r²SCAN on PBEsol geometries predicts that random substitution of nitrogen by chlorine in Mo₂N (space group I4₁/amd) (36% of N sites, equivalent to 12.0 per 100 total lattice sites) (remark: the perfect host distorts too; even the perfect host changes shape in PBEsol, so it may not keep this structure; the lattice partly rebuilt itself on relaxing; a cell changed shape, which a film might not allow; not fully relaxed) has an approximate Mo share of the projected DOS at the Fermi level of 95 %, an approximate N share of the projected DOS at the Fermi level of 3 % and an approximate Cl share of the projected DOS at the Fermi level of 2 %. r²SCAN on PBEsol geometries predicts that random substitution of ruthenium by phosphorus in Ru (space group P6₃/mmc) (12.0 for every 100 atomic sites of the perfect crystal) has an approximate Ru share of the projected DOS at the Fermi level of 99 % and an approximate P share of the projected DOS at the Fermi level of 1 %. r²SCAN on PBEsol geometries predicts that randomly placed Al atoms on Hf sites in HfN (space group Fm-3m) (5.8 per 100 lattice sites, or 12% of the Hf sites) has an approximate Hf share of the projected DOS at the Fermi level of 82 %, an approximate N share of the projected DOS at the Fermi level of 17 % and an approximate Al share of the projected DOS at the Fermi level of 1 %. r²SCAN on PBEsol geometries predicts that randomly distributed Si vacancies in Si₂Zr (space group Cmcm) (4% of Si sites, equivalent to 2.9 per 100 total lattice sites) has an approximate Zr share of the projected DOS at the Fermi level of 72 % and an approximate Si share of the projected DOS at the Fermi level of 28 %. r²SCAN on PBEsol geometries predicts that random substitution of titanium by silicon in Ti (space group P6₃/mmc) (6.2 for every 100 atomic sites of the perfect crystal) has an approximate Ti share of the projected DOS at the Fermi level of 99 % and an approximate Si share of the projected DOS at the Fermi level of 1 %. r²SCAN on PBEsol geometries predicts that randomly placed Si atoms on Nb sites in NbSi2 (space group P6222) (5.8 per 100 lattice sites, or 17% of the Nb sites) (remark: many defects may have changed form on relaxing) has an approximate Nb share of the projected DOS at the Fermi level of 73 % and an approximate Si share of the projected DOS at the Fermi level of 27 %. r²SCAN on PBEsol geometries gives randomly placed interstitial C atoms in RhAl (space group Pm-3m) (6.1 per 100 lattice sites) (remark: a cell changed shape, which a film might not allow) an approximate Rh share of the projected DOS at the Fermi level of 92 %, an approximate Al share of the projected DOS at the Fermi level of 4 % and an approximate C share of the projected DOS at the Fermi level of 4 %. r²SCAN on PBEsol geometries gives random substitution of tantalum by molybdenum in NTa₂ (space group P-3m1) (5% of Ta sites, equivalent to 3.0 per 100 total lattice sites) an approximate Ta share of the projected DOS at the Fermi level of 87 %, an approximate N share of the projected DOS at the Fermi level of 5 % and an approximate Mo share of the projected DOS at the Fermi level of 8 %. r²SCAN on PBEsol geometries predicts that randomly placed interstitial O atoms in Al3Ti (space group I4/mmm) (D022 structure, 12.0 per 100 lattice sites) has an approximate Ti share of the projected DOS at the Fermi level of 85 %, an approximate Al share of the projected DOS at the Fermi level of 11 % and an approximate O share of the projected DOS at the Fermi level of 4 %. r²SCAN on PBEsol geometries predicts that randomly placed Si atoms on Mo sites in Mo (space group Im-3m) (12.0 per 100 lattice sites) has an approximate Mo share of the projected DOS at the Fermi level of 99 % and an approximate Si share of the projected DOS at the Fermi level of 1 %.